At the PBEsol on HSE06 geometries level, Sc on Hf's site next to interstitial Cu in monoclinic HfO2 (P21/c) (charge -1, spin 1/2, about C1 symmetry, nucleus: Hf with 7 O at 2.03 to 2.28 Å, 4.35 Å from the atom with the most spin) (remark: this charge is never the stable one) shows a N↑ − N↓ in the atom's Voronoi cell of 0.023 electrons. According to HSE06, Cl on C's site next to Ti on Si's site in 4H-SiC (P63mc) (4H polytype, charge -1, spin 1, on the quasi-cubic site of C and the quasi-cubic site of Si, about Cs symmetry, nucleus: Si with 3 C at 1.82 to 1.84 Å and 1 Cl at 2.22 Å, 3.8 Å from the atom with the most spin, mean of 2 alike) has a N↑ − N↓ in the atom's Voronoi cell of 0.025 electrons, an atomic s spin population ρs (PAW sphere) of 0.004 electrons, a l = 1 component of the spin population in the atom's PAW sphere of 0.009 electrons and a d-orbital spin population in the atom's PAW sphere of 0.002 electrons.